r2SCAN + spin-orbit coupling gives AuNbRb2S4 [Fddd] a band gap Eg including spin-orbit coupling (r2SCAN) of 1.75 eV. DFT (r2SCAN) predicts that FeNi3Pt4 [I4/mmm] has a zz component of the Fe electric-field-gradient tensor in its principal axis system of -2.04 ×10²¹ V/m² and an EFG asymmetry (Fe) of 0.00. DFT (r2SCAN) predicts that NaSe2V [R-3m] has an average net Bader charge per Na atom of 0.85 e, an average net Bader charge per V atom of 1.44 e and an average net Bader charge per Se atom of -1.14 e. DFT (r2SCAN) gives La8Pd5Pt [I-4] a free-carrier plasma frequency of 1.77 eV, a root mean square (RMS) electron velocity on the Fermi surface of 1.78 ×10⁵ m/s, an interconnect figure of merit ρλ of 31.3 ×10⁻¹⁶ Ω m², a minimum plasma frequency of 1.66 eV, a ħω_p (max) of 1.82 eV and a ρλ product along the best axis of 30.1 ×10⁻¹⁶ Ω m². DFT (r2SCAN) predicts that Na3NpO4(OH)2 [Fdd2] has an elastic stiffness C11 of 56.2 GPa, an elastic stiffness C12 of 17.8 GPa, an elastic stiffness C13 of 40.3 GPa, an elastic stiffness C22 of 70.6 GPa, an elastic stiffness C23 of 28.2 GPa and an elastic stiffness C33 of 83.9 GPa. r2SCAN+rVV10 gives C17H12ClN3O5 [P-1] a me* of 25.00 m_0. DFT (r2SCAN) predicts that AgCu4Sr [F-43m] has an average net Bader charge per Sr atom of 1.28 e, an average net Bader charge per Cu atom of -0.24 e and an average net Bader charge per Ag atom of -0.33 e. DFT (r2SCAN) gives BaCaPd8B2 [P6/mmm] a Fermi-level DOS projected onto Ba 5d orbitals (per eV per Ba atom) of 0.34, a Fermi-level DOS projected onto Ca 3d orbitals (per eV per Ca atom) of 0.070, a Fermi-level DOS projected onto Pd 4d orbitals (per eV per Pd atom) of 0.20 and a Fermi-level DOS projected onto B 2p orbitals (per eV per B atom) of 0.33.